First-principles data

We ran r2SCAN meta-GGA on AlAs3In2 (C222, No. 21) (remark: doubtful: it includes the strain energy of another functional's geometry) and found that its energy per atom referenced to the I-4m2 atomic arrangement is -4.512 meV/atom. We ran optB88-vdW on As2Ga3Sb (C222, No. 21) (remark: doubtful: it includes the strain energy of another functional's geometry) and found that its energy per atom referenced to the I-4m2 atomic arrangement is -0.761 meV/atom. When As2In3P (C222, No. 21) is calculated with PET-MAD-S 1.6 (machine-learned potential), the energy per atom referenced to the I-4m2 atomic arrangement is -1.018 meV/atom. When InGa2N3 (C2221) is calculated with r2SCAN meta-GGA, the energy per atom referenced to the I-4m2 atomic arrangement is -9.644 meV/atom. We ran PBE0 on AlIn2Sb3 (C2221, No. 20) (remark: doubtful: it includes the strain energy of another functional's geometry) and found that its energy per atom referenced to the I-4m2 atomic arrangement is -5.777 meV/atom. When Al2BP3 (C2221) (C2 order) is calculated with DFT (PBEsol), the energy per atom referenced to the I-4m2 atomic arrangement is -82.08 meV/atom. When Al3AsP2 (C2221, No. 20) is calculated with GFN1-xTB (tight binding), the energy per atom referenced to the I-4m2 atomic arrangement is -6.277 meV/atom. We ran DFT-LDA on SnBi2Se4 (Cmme) (remark: doubtful: it includes the strain energy of another functional's geometry) and found that its energy per atom referenced to the I-4m2 atomic arrangement is -2.166 meV/atom. When FeNiB2 (Imma) is calculated with DFT-LDA (remark: doubtful: it includes the strain energy of another functional's geometry), the energy per atom referenced to the I-4m2 atomic arrangement is -11.50 meV/atom. We ran DFT-LDA on Al3As2Sb (C222, No. 21) (remark: doubtful: it includes the strain energy of another functional's geometry) and found that its energy per atom referenced to the I-4m2 atomic arrangement is -0.648 meV/atom. We ran optB88-vdW on CsHgI6PdRb (P4/nmm, No. 129) (remark: doubtful: it includes the strain energy of another functional's geometry) and found that its energy per atom referenced to the I-4m2 atomic arrangement is -1.094 meV/atom. When Hg3SeTe2 (C222, No. 21) is calculated with r2SCAN meta-GGA, the energy per atom referenced to the I-4m2 atomic arrangement is -0.006 meV/atom. We ran TPSS on GeSc2Te4 (Cccm, No. 66) (remark: doubtful: it includes the strain energy of another functional's geometry) and found that its energy per atom referenced to the I-4m2 atomic arrangement is 12.33 meV/atom. We ran r2SCAN meta-GGA on BiGeScTe4 (Cmme, No. 67) and found that its energy per atom referenced to the I-4m2 atomic arrangement is -6.116 meV/atom. We ran DFT (PBE) on Ga3PSb2 (C222, No. 21) and found that its energy per atom referenced to the I-4m2 atomic arrangement is -7.727 meV/atom. When GeSbScTe4 (Cmme, No. 67) is calculated with revPBE (remark: doubtful: it includes the strain energy of another functional's geometry), the energy per atom referenced to the I-4m2 atomic arrangement is 15.20 meV/atom.